DFT results

At the RPBE on r2SCAN+rVV10 geometries level, one potassium atom on free-standing graphene with a double vacancy whose 4 edge atoms are replaced by nitrogen (remark: not checked against measurements) shows a barrier to pass through the sheet from where it lands of 4.09 eV.
According to rev-vdW-DF2 on r2SCAN+rVV10 geometries, Sb single atom + 2 V_S (adjacent, both top layer) in free-standing 1H-WS2 monolayer (remark: not checked against measurements) has a barrier to pass through the sheet from where it lands (from above) of 6.92 eV and a barrier to pass through the sheet from where it lands (from below) of 4.23 eV.
According to RPBE on r2SCAN+rVV10 geometries, Pt single atom + 2 V_Se (adjacent, both top layer) in free-standing 1H-WSe2 monolayer (remark: not checked against measurements; the path crosses beside the opening) has a barrier to pass through the sheet from where it lands (from above) of 4.24 eV and a barrier to pass through the sheet from where it lands (from below) of 1.32 eV.
At the r2SCAN+rVV10 level, an individual C atom on a suspended single-layer h-BN membrane with an isolated nitrogen monovacancy (the relaxed defect's two sides differ, and one is called the upper) (remark: r2SCAN+rVV10 missed the one such barrier measured; the atom falls into the opening, which then holds it; a hop in from further out wasn't calculated) shows a barrier to pass through the sheet from where it lands (from above) of 0.00 eV and a barrier to pass through the sheet from where it lands (from below) of 0.00 eV.